crystal; case; method; remark; nuclear quadrupole coupling constant C_Q of ¹⁷O [MHz]; EFG asymmetry parameter η
amorphous 1:4:1 indium-gallium-zinc oxide; O atom (bonded to 2 Ga and 1 Zn at 1.81 to 2.07 Å), no defects, quench #5; r²SCAN; "such values missed their lab check; a learned potential made the glass"; -4.72; 0.78
In-Ga-O in the amorphous phase (In:Ga at. ratio 1:5); "O atom (bonded to 1 In and 2 Ga; 3.10 Å from the defect) at interstitial H (charge -1; as a hydroxyl; nearest metals Ga at 2.2 Å, Ga at 2.4 Å, In at 2.7 Å, In at 3.0 Å and Ga at 3.2 Å)"; r²SCAN; "such values missed their lab check; a learned potential made the glass; metals trap two of the electrons, and in HSE06 such forms are almost never as stable as charge +1; includes a lasting rearrangement of the glass"; 5.90; 0.14
In-Ga-O in the amorphous phase (In:Ga at. ratio 2:1); "O atom (bonded to 4 In; 3.96 Å from the defect) at interstitial H (charge +1; as a hydroxyl; nearest metals In at 2.5 Å, In at 2.6 Å, In at 2.7 Å, In at 2.7 Å and Ga at 3.2 Å)"; r²SCAN; "such values missed their lab check; a learned potential made the glass"; -2.72; 0.69
In-Ga-O in the amorphous phase (In:Ga at. ratio 1:2); "O atom (bonded to 2 Ga; 2.08 Å from the defect) at interstitial H (charge -1; as a hydroxyl; nearest metals Ga at 2.5 Å, In at 2.7 Å, Ga at 3.1 Å, In at 3.2 Å and Ga at 3.2 Å)"; r²SCAN; "such values missed their lab check; a learned potential made the glass; the structure isn't a minimum in HSE06; metals trap two of the electrons, and in HSE06 such forms are almost never as stable as charge +1; includes a lasting rearrangement of the glass"; 5.15; 0.67